Calculated properties

oxygen vacancy (V_O) close to the interface between amorphous Al<sub>2</sub>O<sub>3</sub> and amorphous InGaZn<sub>4</sub>O<sub>7</sub> (1.4 Å into the amorphous InGaZn4O7 from interface 2, total charge +1, reaction: H in the O vacancy → the vacancy + H on a nearby anion) was studied in r2SCAN (remark: one path at one site in one model; not checked against measurements), where its forward barrier height equals 1.69 eV. Within HSE06, H_i near the interfaces of the HfO<sub>2</sub>/SiO<sub>2</sub>/Si(110) stack (2.7 Å into the amorphous SiO2 from interface 3, the second interface of SiO2 with HfO2, bonded to 1 O at charge +1, bonded to 2 Hf at charge -1) (remark: one site in one model; this method missed its lab check) is found to have an isotropic hyperfine coupling constant A<sub>iso</sub> of the 1H nucleus with the most spin density, charge state 0 of 1450.0 MHz. Within r2SCAN, tetragonal (P42/nmc) Hf0.5Zr0.5O2 with C on 6.25% of the cation sites (stress-free, one quasi-random Hf15Zr15C2O64 cell) (remark: the same calculation in r2SCAN+rVV10 missed its lab check; the tetragonal cell is distorted, and is tetragonal only on average) is found to have a mean static relative permittivity at constant strain of 28.6, a lowest principal clamped static permittivity ε^S of 22.5, an intermediate principal value of the clamped static dielectric tensor of 29.9 and a largest eigenvalue of the static dielectric tensor at fixed strain of 33.3. Within HSE06 on r2SCAN+rVV10 geometries, a Pca2_1 ZrO<sub>2</sub> (010) slab in vacuum (6 cation layers) (polar axis: c, adsorbate: O as peroxide, atoms added per face per cell: 2, cell area: 27 Å²) (remark: not checked against measurements; the k-mesh can miss a band edge) is found to have an EA (bulk band edge, mean of both faces) of 4.73 eV. Within LAK on r2SCAN geometries, 3C-SiC:As (F-43m, 0.926% of Si sites, [As] = 4.5×10²⁰ cm⁻³) (neutral dopants in a periodic supercell, undoped r2SCAN lattice parameters, without SOC) (remark: the same calculation in HSE06 missed its lab check) is found to have a Fermi level position with respect to the valence band edge (E<sub>F</sub> − E<sub>v</sub>) of 2.407 eV, an optical effective mass of electrons m*<sub>opt</sub> of 0.337 mₑ and a ħω_p of 1.35 eV. Within r2SCAN on HSE06 geometries, P on O's site in wurtzite ZnO in P63mc (charge 0, spin 1/2, about C1 symmetry, nucleus: Zn with 3 O at 1.95 to 1.98 Å and 1 P at 2.29 Å, 2.29 Å from the atom with the most spin) (remark: the isotropic part lacks core polarization) is found to have an isotropic part of the zinc-67 hyperfine coupling of 0.95 MHz and a ⁶⁷Zn anisotropic hyperfine constant b (A∥ = a + 2b) of 5.44 MHz. Within r2SCAN+rVV10, the Cu_n cluster (n = 3) on Si(100)-(2×1) precovered with one OH + H pair per dimer, all OH on a single side of the dimer row (most favorable adsorption geometry found, cluster unreacted with the surface) (remark: this method missed its lab check; an atom lies within the surface; includes the cost of raising sunken adatoms to the surface; rests on an intact structure that is metastable against reacting with the surface; the flat form isn't level) is found to have an energy per atom to break the cluster up completely into isolated adatoms on the surface of 0.36 eV and a dissociation energy for loss of one atom as an isolated adatom of 0.59 eV. The reaction O-H* + Ru(tmm)(CO)3 → O-Ru(CO)3(tmm·H)* (Ru(tmm)(CO)3 = tricarbonyl(trimethylenemethane)ruthenium) at a full inhibitor layer of benzotriazole (bound by benzotriazole + OH* → C6H4N3* + H2O; 2.1 per nm²), less one molecule per cell, on amorphous SiO<sub>2</sub> surface bearing 4.1 OH groups per nm² (A = 1.45 nm² per cell) was studied in r2SCAN+rVV10 (remark: not checked against measurements; a lower path may exist; one patch of a glass that a learned potential made; the reference layer relaxed to a lower form; the slab has a lower form), where its E<sub>TS</sub> − E(separated reactants) equals 0.80 eV, its activation energy from the adsorbed state equals 1.53 eV and its transition-state destabilization by the inhibitor (positive if raised), inhibited minus uninhibited surface at their respective best sites equals 0.63 eV. Within B2GP-PLYP-D3(BJ)//ωB97X-D3(BJ), the gas-phase dissociative electron attachment e⁻ + CuO → Cu + O⁻ (remark: not checked against measurements) is found to have a thermodynamic threshold (T = 0 K) of 1.31 eV. the gas-phase reaction Hf(OMe)3(OSiMe3) → Hf(OMe)3 + OSiMe3 was studied in a collision-limit estimate on ωB97M(2)//PBE0-D3(BJ) (remark: not checked against measurements), where its maximum possible log10 k∞ at 200 °C, k∞ in s⁻¹ equals -41.7, its maximum possible log10 k∞ at 300 °C, k∞ in s⁻¹ equals -30.6 and its maximum possible log10 k∞ at 400 °C, k∞ in s⁻¹ equals -22.8. Within harmonic transition-state theory on rev-vdW-DF2, the dissociation of an adsorbed C6 chain into CCCCC* and C* on the Si-terminated CoSi<sub>2</sub>(111) surface (chain-C6: a chain of bare carbon atoms) (remark: this method missed its lab check on barriers; the surface itself rearranges) is found to have a log10 k<sub>f</sub>(200 °C) in s⁻¹ of -0.1, a log10 k<sub>f</sub>(300 °C) in s⁻¹ of 2.2 and a log10 k<sub>f</sub>(400 °C) in s⁻¹ of 3.9. Within ωB97M-V//ωB97X-D3(BJ), the gas-phase dissociative ionization e⁻ + WOCl4(OMe2) → WCl4(OMe2) + O⁺ + 2 e⁻ (remark: not checked against measurements) is found to have a thermodynamic threshold (T = 0 K) of 19.47 eV. Within ωB97M-V/SMD//B3LYP-D4 with no outer waters, [Cu(C<sub>2</sub>H<sub>7</sub>NO)(H<sub>2</sub>O)<sub>2</sub>]+ in aqueous media (T-shaped, singlet, ligand bound by 1 amine N, protonated at alcohol O; ligand, in any protonation state: ethanolamine) is found to have a Cu–N(amine) Wiberg bond index of 0.27, a smallest Cu–O(water) Wiberg bond index (WBI) of 0.05 and a max Wiberg BO for Cu–aqua bonds of 0.18. The etch step (*Ge)3GeCl + H2O(g) + H2O(g) → (*Ge)3Ge(OH) + HCl(g) + H2O(g) (H2O replacing Cl, with a second H2O as the proton's relay) on Cl-covered Ge(111) with one adatom bound to each topmost Ge (simulation cell of 1.25 nm²) was studied in r2SCAN+rVV10, where its Δμ<sub>z</sub> per cell (TS − initial surface, z pointing out of the surface) equals -0.05 e Å, its Hirshfeld (stockholder) charge of the reacting germanium atom in the activated complex equals 0.18 e, its Hirshfeld (stockholder) charge of the reacting chlorine atom in the activated complex equals -0.17 e and its change in perpendicular dipole moment per cell from the starting surface to the end of the step (positive towards the vacuum, any evolved gas removed) equals 0.05 e Å. the gas-phase dissociation As(vinyl)2 → As(vinyl) + C2H3 was studied in PBE0-D3(BJ)//ωB97X-D3(BJ) (remark: not checked against measurements), where its ΔE<sub>diss</sub>(0 K) equals 3.08 eV. Within ωB97X-D3(BJ), the transition state of the gas-phase abstraction Al(CH3CH(CH3)O)(CH3)2 + OH → Al(CH3CH(CH3)O)(CH2)(CH3) + H2O (doublet path) is found to have a C···H separation in the bond undergoing cleavage of 1.44 Å, a Mayer bond index of the breaking C···H bond of 0.43, a r_O–H (forming bond) of 1.23 Å and a Mayer's bond order for the nascent oxygen-hydrogen bond of 0.45. Within DLPNO-CCSD(T)/CBS//B3LYP-D4 plus ωB97M-V/SMD solvation, the formation of InCl(OH)<sub>2</sub>(H<sub>2</sub>O) and Sn(OH)<sub>4</sub> from HCl and Sn(OH)<sub>3</sub>(OIn(OH)<sub>2</sub>(H<sub>2</sub>O)) in an aqueous medium (pure water as a continuum only, non-dissociated solutes at 1 mol/L) (remark: checked against only a few measurements) is found to have a ΔG at 25 °C of -86.2 kJ mol⁻¹. a 3-atom Pt cluster on W(110) (lowest form found, unreacted with the surface) was studied in r2SCAN+rVV10 (remark: this method missed its lab check), where its energy per atom to break the cluster up completely into isolated adatoms on the surface equals 0.11 eV, its dissociation energy for loss of one atom as an isolated adatom equals 0.25 eV, its ΔE per atom relative to bulk metal equals -0.88 eV and its binding energy per atom relative to free atoms (positive = bound) equals 6.99 eV. Within r2SCAN+rVV10, one Al atom on free-standing monolayer 1H-MoS2 with one S vacancy in the upper face, at 2% biaxial tension (at the transition state for passing through) is found to have a deformation energy, E<sub>def</sub>, of the 2D sheet of 5.34 eV. the gas-phase dissociative electron attachment e⁻ + SiMe3(NHSiMe3) → SiMe3 + NHSiMe3⁻ was studied in B2GP-PLYP-D3(BJ)//ωB97X-D3(BJ) (remark: not checked against measurements), where its thermodynamic threshold (T = 0 K) equals 3.18 eV. Within r2SCAN, a Ga atom (bonded to 5 O; 2.57 Å from the defect) at interstitial H (charge +1; as a hydroxyl; nearest metals Ga at 2.2 Å, Ga at 2.3 Å, Ga at 2.6 Å, Ga at 2.9 Å and Ga at 2.9 Å) in amorphous Ga2O3 (remark: not checked against measurements; a learned potential made the glass; includes a lasting rearrangement of the glass; without the cell's charged background, about 0.2 eV higher per unit of positive charge; with the core hole its sign may differ) is found to have an initial-state Ga 1s binding energy relative to the average for gallium in the defect-free film of 0.21 eV and an initial-state chemical shift of the Ga 1s XPS binding energy from the same atom's defect-free value of -0.01 eV. Within PBEsol, Mg-substituted wurtzite ZnO (66.7% cation-site substitution) ((0001) film, -1% epitaxial strain, one Mg<sub>32</sub>Zn<sub>16</sub>O<sub>48</sub> SQS supercell, single-domain state) (remark: the same calculation in r2SCAN+rVV10 missed its lab check) is found to have an out-of-plane d<sub>33</sub>,f of a substrate-clamped film of 7.79 pm/V. the gas-phase ion-pair formation e⁻ + iPrOH → (CH3)2COH⁺ + H⁻ + e⁻ (parent molecule: isopropanol) was studied in PBE0-D3(BJ)//ωB97X-D3(BJ) (remark: not checked against measurements), where its thermodynamic threshold (T = 0 K) equals 9.34 eV. Within transition-state theory on r2SCAN+rVV10, the reaction RuO4 → RuO3* + O* at a full inhibitor layer of acetic acid (bound by AcOH → C2H3O2* + ½ H2; 7.6 per nm²), less one molecule per cell, on clean Ru(0001) surface (10 Pa gas pressure, 1.57 nm² cell) (remark: not checked against measurements; with estimated vibrations) is found to have an activation energy for reaction out of the adsorbed state from the Arrhenius equation at 250 °C of 0.84 eV, a log10 of the frequency factor for reaction of the adsorbed molecule in s⁻¹ at 250 °C of 13.2, a log10 of the forward rate constant from the adsorbed state (s⁻¹) at 250 °C of 5.1, a log10(k<sub>rev</sub>/s⁻¹) at 250 °C of 7.6 and a base-10 logarithm of the per-site forward rate in s⁻¹ at 250 °C, assuming no reverse reaction of 4.2. Within PBEsol, zinc blende GaN with Sc on 25% of the cation sites (stress-free, one quasi-random Ga36Sc12N48 cell) (remark: not checked against measurements) is found to have a relative energy (wurtzite phase = 0) of 33.2 meV per formula unit. Within DD-PBE0 on HSE06 geometries, interstitial Ga in zinc-blende GaP in F-43m (charge +2, spin 1/2, about Td symmetry, nucleus: P with 5 Ga at 2.41 to 2.46 Å, 2.41 Å from the atom with the most spin, mean of 4 alike) (remark: the isotropic part lacks core polarization) is found to have an A<sub>iso</sub>(³¹P) of 79.8 MHz and an axial hyperfine parameter b of phosphorus-31 (with A∥ = a + 2b) of 7.06 MHz. the reaction CHNH* → CH* + NH* on Si-terminated NbSi2(10-12) was studied in harmonic transition-state theory on rev-vdW-DF2 (remark: this method missed its lab check on barriers), where its log10 k<sub>f</sub>(200 °C) in s⁻¹ equals 7.2, its log10 k<sub>f</sub>(300 °C) in s⁻¹ equals 8.3 and its log10 k<sub>f</sub>(400 °C) in s⁻¹ equals 9.1. hexagonal tantalum mononitride in P-6m2, No. 187 was studied in RPBE on rescaled r2SCAN geometries (remark: not checked against measurements), where its area-normalised bulk conductance in the ballistic limit ([11-20] direction, 300 K) equals 0.0413 ×10¹⁵ S/m². Within LAK on r2SCAN geometries, an O atom (neighbours Zn at 1.96 Å (which has 3 O), Zn at 1.99 Å (4 O), Zn at 2.03 Å (4 O), Zn at 2.28 Å (5 O); 6.05 Å from the defect) at an O vacancy holding one H (charge 0; as H on metal; the missing O was bonded to 1 In and 2 Zn; nearest metals Zn at 1.8 Å, In at 2.2 Å, Zn at 2.5 Å, Zn at 2.8 Å and Zn at 3.0 Å) in non-crystalline In–Ga–Zn oxide with [In]:[Ga]:[Zn] = 1:3:6 (remark: a learned potential made the glass; it may ionize in a larger cell; this form is never the stable one in HSE06) is found to have an atomic s spin population ρ<sub>s</sub> in the PAW sphere of 0.005 electrons and a p-projected spin density integrated over the atomic PAW sphere of 0.034 electrons. the reactant complex of the gas-phase ligand exchange RhCl(CO)2 + SiH(CH3)3 → RhH(CO)2 + SiCl(CH3)3 (singlet) was studied in ωB97X-D3(BJ), where its entropy relative to the separated reactants at 298 K and 1 bar equals -163.5 J/(mol K), its internuclear distance R(Rh–Si) of the additional bond between the two reactant fragments equals 2.66 Å, its Mayer bond order of the additional Rh–Si bond between the two reactants equals 0.34 and its q<sub>Hirshfeld</sub> (first reactant fragment) equals -0.12 e. A free-standing 0.58 nm diameter [100] nanowire of RuAl in Pm-3m (6 atoms per repeat, as Al3Ru3, 300 K, current along the wire) was studied in PBEsol on rescaled r2SCAN geometries (remark: not checked against measurements), where its G<sub>ball</sub> equals 5.52 G₀, its area-specific ballistic conductance G<sub>bal</sub>/A equals 1.61 ×10¹⁵ S/m², its ballistic conductance per area normalized to the bulk value equals 1.26, its fraction of bulk conductivity at the same constant scattering time equals 0.897 and its majority-spin fraction of the ballistic conductance equals 37 %. monoclinic HfO<sub>2</sub> (P21/c) alloyed with Si at 18.8% of the metal sites (fully relaxed, single Hf<sub>26</sub>Si<sub>6</sub>O<sub>64</sub> SQS) was studied in r2SCAN+rVV10 (remark: the monoclinic phase is strongly distorted), where its mass density ρ equals 9.173 g cm⁻³ and its effective polar optical phonon frequency equals 331 cm^-1.